{"formula": "LaRh2SbP", "sg": "#129", "xc": "DFT-r2SCAN", "nearest neighbours (Rh–P) [Å]": 2.38, "nearest neighbours (Rh–Sb) [Å]": 2.63, "nearest neighbours (La–P) [Å]": 3.16}